{"formula": "InSn4Sr", "sg": "Immm, orthorhombic", "xc": "DFT (PBEsol)", "reflectance at 589 nm [%]": 73.17, "refractive index at 589 nm": 2.355, "extinction coefficient at 589 nm": 4.884, "refractive index at 193 nm": 0.472, "extinction coefficient at 193 nm": 2.011}
{"formula": "BBiOV", "sg": "P4/nmm, tetragonal", "xc": "TM", "reflectance at 589 nm [%]": 66.92, "refractive index at 589 nm": 3.643, "extinction coefficient at 589 nm": 4.742, "refractive index at 193 nm": 0.839, "extinction coefficient at 193 nm": 1.691}
{"formula": "Al3N4Ti", "sg": "Pm-3m, cubic", "case": "in the unit cell of Al3InN4", "xc": "DFT (r2SCAN)", "reflectance at 589 nm [%]": 9.471, "refractive index at 589 nm": 1.833, "extinction coefficient at 589 nm": 0.270, "refractive index at 193 nm": 2.467, "extinction coefficient at 193 nm": 1.062}
{"formula": "Pb5S2SeTe2", "sg": "I4mm", "xc": "DFT (r2SCAN)", "reflectance at 589 nm [%]": 48.89, "refractive index at 589 nm": 5.045, "extinction coefficient at 589 nm": 1.716, "refractive index at 193 nm": 1.102, "extinction coefficient at 193 nm": 1.668}
{"formula": "MgIn2HfN4", "sg": "P2/m", "xc": "HSE06+BSE", "reflectance at 589 nm [%]": 24.08, "refractive index at 589 nm": 2.927}
{"formula": "epsilon-Fe2N-type tungsten semicarbide", "case": "biaxially strained by +2% in the (11-20) plane", "xc": "DFT (PBEsol)", "remark": "doubtful: two programs disagree under PBEsol", "reflectance at 589 nm [%]": 49.25, "extinction coefficient at 589 nm": 2.734, "extinction coefficient at 193 nm": 2.158}
{"formula": "ZrNbCN", "sg": "Pmma", "case": "+0.5% biaxial strain in the (001) plane", "xc": "TM", "reflectance at 589 nm [%]": 36.95, "refractive index at 589 nm": 2.449, "extinction coefficient at 589 nm": 1.908, "refractive index at 193 nm": 2.118, "extinction coefficient at 193 nm": 2.284}
{"formula": "CaCu2MgP2", "sg": "P-3m1, trigonal", "xc": "WC", "reflectance at 589 nm [%]": 46.99, "refractive index at 589 nm": 4.339, "extinction coefficient at 589 nm": 2.058, "refractive index at 193 nm": 1.582, "extinction coefficient at 193 nm": 1.882}
{"formula": "BiGaIn3P3", "sg": "Cm, monoclinic", "xc": "HLE17", "reflectance at 589 nm [%]": 37.29, "refractive index at 589 nm": 3.729, "extinction coefficient at 589 nm": 1.192, "refractive index at 193 nm": 1.251, "extinction coefficient at 193 nm": 2.261}
{"formula": "Au4Ba3CdMg3", "sg": "Cm, monoclinic", "xc": "DFT (PBEsol)", "reflectance at 589 nm [%]": 64.70, "refractive index at 589 nm": 1.689, "extinction coefficient at 589 nm": 3.451, "refractive index at 193 nm": 0.797, "extinction coefficient at 193 nm": 1.358}
{"formula": "Cu6InSn", "sg": "P-6m2, hexagonal", "case": "in the unit cell of Ag6InSn", "xc": "DFT (PBEsol)", "reflectance at 589 nm [%]": 70.72, "refractive index at 589 nm": 1.491, "extinction coefficient at 589 nm": 3.763, "refractive index at 193 nm": 0.763, "extinction coefficient at 193 nm": 1.765}
{"formula": "copper germanate", "sg": "R3c, rhombohedral", "xc": "DFT (PBEsol)", "reflectance at 589 nm [%]": 17.64, "refractive index at 589 nm": 2.146, "extinction coefficient at 589 nm": 0.725, "refractive index at 193 nm": 2.063, "extinction coefficient at 193 nm": 0.617}
{"formula": "As2In5N3", "sg": "I4/mmm, tetragonal", "xc": "DFT (PBEsol)", "reflectance at 589 nm [%]": 43.71, "refractive index at 589 nm": 3.224, "extinction coefficient at 589 nm": 2.251, "refractive index at 193 nm": 1.349, "extinction coefficient at 193 nm": 2.046}
{"formula": "N", "sg": "P63/mmc", "xc": "rev-vdW-DF2", "reflectance at 589 nm [%]": 2.922, "refractive index at 589 nm": 1.412, "extinction coefficient at 589 nm": 0.000, "refractive index at 193 nm": 1.590, "extinction coefficient at 193 nm": 0.000, "experiment": "N2 (solid): refractive index = 1.22 (at 488 nm, 60 K)"}
{"formula": "FeGa5Zr", "sg": "P4/mmm, tetragonal", "xc": "SOGGA", "reflectance at 589 nm [%]": 48.00, "refractive index at 589 nm": 3.994, "extinction coefficient at 589 nm": 2.405, "refractive index at 193 nm": 1.361, "extinction coefficient at 193 nm": 2.932}
{"formula": "Cd2CoV", "sg": "P4/mmm, tetragonal", "xc": "DFT (r2SCAN)", "reflectance at 589 nm [%]": 59.16, "refractive index at 589 nm": 3.709, "extinction coefficient at 589 nm": 3.762, "refractive index at 193 nm": 1.109, "extinction coefficient at 193 nm": 2.085}